Calculated properties

We ran DFT (LDA) on ordered In0.375Al0.375Ga0.25As in No. 6 and found that its average distance between Ga and its 4 nearest neighbours is 2.455 Å and its average distance between Al and its 4 nearest neighbours is 2.451 Å.
When Ga5AlAs4Sb2 in No. 1 is calculated with DFT-r2SCAN, the average distance between Ga and its 4 nearest neighbours is 2.525 Å.
When Al2Ga2PBi2Sb in C2 is calculated with DFT-PBEsol, the average distance between Ga and its 4 nearest neighbours is 2.623 Å and the average distance between Al and its 4 nearest neighbours is 2.632 Å.
When CsGaS2-mC16 in C2/c is calculated with DFT-r2SCAN, the average distance between Ga and its 4 nearest neighbours is 2.288 Å.
When In2ScGa2AlN6 in Cm is calculated with DFT-PBEsol, the average distance between Ga and its 4 nearest neighbours is 1.977 Å and the average distance between Sc and its 4 nearest neighbours is 2.062 Å.
We ran DFT-PBE on Ga2In4P3As3 in No. 8 and found that its average distance between Ga and its 4 nearest neighbours is 2.494 Å.
We ran DFT-PBEsol on Al2Ga3InP2As4 in No. 1 and found that its average distance between Ga and its 4 nearest neighbours is 2.432 Å.
We ran DFT-PBE on Al2GaScSiO8 in No. 8 and found that its average distance between Ga and its 4 nearest neighbours is 1.967 Å and its average distance between Sc and its 4 nearest neighbours is 1.959 Å.
When ordered In0.5Ga0.5S in No. 31 is calculated with DFT-PBEsol, the average distance between Ga and its 4 nearest neighbours is 2.420 Å.
We ran DFT-PBEsol on PbAlGaO4 in Cc and found that its average distance between Ga and its 4 nearest neighbours is 1.844 Å and its average distance between Al and its 4 nearest neighbours is 1.768 Å.
When ordered In0.25Ga0.25Al0.5N in No. 6 is calculated with DFT-PBE, the average distance between Ga and its 4 nearest neighbours is 1.991 Å and the average distance between In and its 4 nearest neighbours is 2.134 Å.
When ordered Al0.625Ga0.375N in No. 8 is calculated with DFT-PBE, the average distance between Ga and its 4 nearest neighbours is 1.968 Å and the average distance between Al and its 4 nearest neighbours is 1.907 Å.
When In2Ga3As5 in C2 is calculated with DFT-PBEsol, the average distance between Ga and its 4 nearest neighbours is 2.461 Å.
When Ga2In3AlN6 in No. 1 is calculated with DFT-PBE, the average distance between Ga and its 4 nearest neighbours is 1.980 Å.
When Ga2Al4Tl6S3Se9 in No. 8 is calculated with PBE+D3(BJ), the average distance between Ga and its 4 nearest neighbours is 2.600 Å and the average distance between Al and its 4 nearest neighbours is 2.508 Å.
When Ga2Al2SiO8 in Cm is calculated with DFT-PBE, the average distance between Ga and its 4 nearest neighbours is 1.905 Å.
When ordered In0.5GaAl0.5O3 in No. 8 is calculated with DFT-PBEsol, the average distance between Ga and its 4 nearest neighbours is 1.921 Å and the average distance between In and its 4 nearest neighbours is 2.128 Å.
When GaAl5PAs2Sb3 in No. 6 is calculated with DFT-PBE, the average distance between Ga and its 4 nearest neighbours is 2.540 Å and the average distance between Al and its 4 nearest neighbours is 2.584 Å.
When Ga2AlTl3Se5Te in No. 8 is calculated with r²SCAN+D3(BJ), the average distance between Ga and its 4 nearest neighbours is 2.530 Å and the average distance between Al and its 4 nearest neighbours is 2.480 Å.
When ordered In0.1Ga0.5Al0.4Sb in No. 6 is calculated with DFT-PBEsol, the average distance between Ga and its 4 nearest neighbours is 2.658 Å and the average distance between In and its 4 nearest neighbours is 2.772 Å.